Calculated properties

elementary step *AlH$_2$(N(CH$_3$)$_2$) → *AlH$_2$ + *N(CH$_3$)$_2$ on the (110) surface of tungsten
functional: r2SCAN+rVV10//rev-vdW-DF2
remark: the same calculation in rev-vdW-DF2 missed its lab check
forward activation barrier from the adsorbed reactant: 0.58 eV
transition-state energy referenced to the vapour-phase reactant: -3.39 eV

the reaction CpH* → (Cp)* + H* on N-terminated ε-TaN(10-11)
functional: rev-vdW-DF2
remark: this method missed its lab check
forward activation barrier from the adsorbed reactant: 1.32 eV
transition-state energy referenced to the vapour-phase reactant: -1.36 eV

the reaction Nb(CH2)* → Nb* + CH2* on Si-terminated NbSi2(10-12)
functional: optB88-vdW//rev-vdW-DF2
remark: the same calculation in rev-vdW-DF2 missed its lab check
forward activation barrier from the adsorbed reactant: 0.74 eV

loss of one H atom from adsorbed TiHNCl to the N/Ti-terminated TiN(100) surface, leaving TiNCl* and H*
functional: RPBE//rev-vdW-DF2
forward activation barrier from the adsorbed reactant: 1.64 eV

the reaction SiClN(CH3)2* → SiN(CH3)2* + Cl* on Si-terminated ZrSi2(021) (axes c < a < b)
functional: r2SCAN+rVV10//rev-vdW-DF2
remark: the same calculation in rev-vdW-DF2 missed its lab check; the barrier may be too low, as DFT didn't follow the whole path
forward activation barrier from the adsorbed reactant: 0.27 eV

the reaction Ta(N(CH3)2)4* → Ta(N(CH3)2)3* + N(CH3)2* on Si-terminated TaSi2(10-12)
functional: r2SCAN+rVV10//rev-vdW-DF2
remark: the same calculation in rev-vdW-DF2 missed its lab check
forward activation barrier from the adsorbed reactant: 0.59 eV

splitting of chemisorbed CH$_3$CH$_2$CH$_2$ into adsorbed CH$_3$CH$_2$CH and a hydrogen adatom on Al-terminated θ-CuAl$_2$(001)
functional: rev-vdW-DF2
remark: this method missed its lab check
forward activation barrier from the adsorbed reactant: 1.46 eV

CHNH_ad → CNH_ad + H_ad on PtSi (011) (Si-terminated, axes b < a < c)
functional: rev-vdW-DF2
remark: this method missed its lab check
forward activation barrier from the adsorbed reactant: 1.49 eV

H-transfer step from adsorbed CH$_2$CHCCH$_2$O to the Ru(10$\bar{1}$1) surface, CH$_2$CHCCH$_2$O* → CHCHCCH$_2$O* + H*
functional: RPBE//rev-vdW-DF2
forward activation barrier from the adsorbed reactant: 0.31 eV

NiSi(010) surface step HCN(ad) → CH(ad) + N(ad) (Ni/Si-terminated, cell edges b < a < c)
functional: r2SCAN+rVV10//rev-vdW-DF2
remark: the same calculation in rev-vdW-DF2 missed its lab check
forward activation barrier from the adsorbed reactant: 1.21 eV
transition-state energy referenced to the vapour-phase reactant: -0.85 eV

the reaction CCCC* → CCC* + C* on Ir(211)
functional: r2SCAN+rVV10//rev-vdW-DF2
remark: the same calculation in rev-vdW-DF2 missed its lab check
forward activation barrier from the adsorbed reactant: 1.23 eV

the reaction CH3NCH* → CH3NC* + H* on Al/Rh-terminated RhAl(110)
functional: r2SCAN+rVV10//rev-vdW-DF2
remark: the same calculation in rev-vdW-DF2 missed its lab check; a much lower path may exist
forward activation barrier from the adsorbed reactant: 1.15 eV

PF* → F* + P* on Si-terminated tetragonal MoSi$_2$(112)
functional: optB88-vdW//rev-vdW-DF2
remark: the same calculation in rev-vdW-DF2 missed its lab check
forward activation barrier from the adsorbed reactant: 0.43 eV

CHCCHO* dissociation into HCO* and CHC* on Co(0001)
functional: rev-vdW-DF2
remark: this method missed its lab check
forward activation barrier from the adsorbed reactant: 0.79 eV
transition-state energy referenced to the vapour-phase reactant: -2.62 eV

SiHF(a) → SiF(a) + H(a) on the Si-terminated (112) face of the tetragonal polymorph of WSi$_2$
functional: r2SCAN+rVV10//rev-vdW-DF2
remark: the same calculation in rev-vdW-DF2 missed its lab check; the surface itself rearranges; the barrier may be too low, as DFT didn't follow the whole path
forward activation barrier from the adsorbed reactant: 0.71 eV

reaction SiH2SiH2* → 2 SiH2* on Si-terminated C54-TiSi2(111)
functional: RPBE//rev-vdW-DF2
remark: the saddle has no imaginary mode on a rigid slab
forward activation barrier from the adsorbed reactant: 0.38 eV

the reaction NiCl* → Ni* + Cl* on Ni(111)
functional: RPBE//rev-vdW-DF2
forward activation barrier from the adsorbed reactant: 0.37 eV

NH$_3$* → NH$_2$* + H* on Mo(110) precovered with 4.5 N(CH$_3$)$_2$/nm², 1.12 nm² cell
functional: r2SCAN+rVV10//rev-vdW-DF2
remark: the same calculation in rev-vdW-DF2 missed its lab check on clean surfaces' barriers; the layer rearranges into a higher form than its reference, and a lower one may exist; the barrier may be too high, as the path starts above the reactants' lowest state
forward activation barrier from the adsorbed reactant: 0.69 eV
E$_a$,rev (from separately adsorbed products): 1.86 eV

dissociation of adsorbed SiF$_3$I into SiF$_2$I* and F* on Si-terminated NiSi$_2$(111)
functional: RPBE//rev-vdW-DF2
remark: the path may rise further; only an estimate, as no saddle converged; the reactant is unbound in this method, so this means little
forward activation barrier from the adsorbed reactant: 0.77 eV

loss of one H atom from adsorbed CH$_3$C(CH$_2$)N to the Al/Ni-terminated NiAl(110) surface, leaving CH$_3$C(CH)N* and H*
functional: r2SCAN+rVV10//rev-vdW-DF2
remark: the same calculation in rev-vdW-DF2 missed its lab check
forward activation barrier from the adsorbed reactant: 0.58 eV

the reaction Mo(NH2)Cp2* → Mo(NH2)(Cp)* + (Cp)* on Mo/N-terminated β-Mo2N(001)
functional: rev-vdW-DF2
remark: this method missed its lab check
forward activation barrier from the adsorbed reactant: 0.73 eV

Rh(CH$_2$CHCH$_2$)$_2$* ⟶ Rh(CH$_2$CHCH$_2$)(CH$_2$CCH$_2$)* + H* at the Si-terminated (011) facet of RhSi (MnP structure type, lattice constants b < a < c)
functional: rev-vdW-DF2
remark: this method missed its lab check; the barrier may be too low, as DFT didn't follow the whole path
forward activation barrier from the adsorbed reactant: 1.09 eV

reaction AlH2(Cp)* → AlH2* + (Cp)* on Al-terminated Al3Ta(110)
functional: RPBE//rev-vdW-DF2
forward activation barrier from the adsorbed reactant: 0.92 eV
transition-state energy referenced to the vapour-phase reactant: -0.64 eV

loss of a C atom from COH* to the Si/Ti-terminated Ti$_5$Si$_3$(0001) surface, leaving OH* + C*
functional: rev-vdW-DF2
remark: this method missed its lab check; the program warned about an electronic state
forward activation barrier from the adsorbed reactant: 0.47 eV